DFT results

With r2SCAN + SOC, we obtain for Ni2VS4 (Imma) a magnetic anisotropy constant of 0.20 MJ/m³ and a magnetic anisotropy energy of 0.048 meV per magnetic atom.

With r2SCAN + SOC, we obtain for V₃SrCs₂F₁₂ (C2/m, monoclinic) a magnetic anisotropy constant of 0.044 MJ/m³ and a magnetic anisotropy energy of 0.028 meV per magnetic atom.

Calculations on V₇Ti (R3̄m, rhombohedral) with r2SCAN + SOC yield a magnetic anisotropy constant of -0.018 MJ/m³ and a magnetic anisotropy energy of -0.0018 meV per magnetic atom.

With r2SCAN + SOC, we obtain for RhNiCo₆ (P6̄m2, hexagonal) a magnetic anisotropy constant of 0.55 MJ/m³, a magnetic anisotropy energy of 0.043 meV per magnetic atom, a magnetic anisotropy field of 0.84 T, a magnetic hardness parameter of 0.51 and a bound on the energy product of 533 kJ/m³.